First-principles data

MgZnO2 in space group Pmc2₁ doped to 2.6×10²¹ cm⁻³ with In on the Mg sublattice (12.5% of sites), long-range-ordered alloy, regularly spaced neutral dopants, constrained to the pristine r2SCAN cell, no SO coupling by HSE06 on r2SCAN geometries (remark: this method missed its lab check; the mass is rough, as the band is strongly mixed) => electron conductivity effective mass 0.605 m₀, bare plasma energy 2.46 eV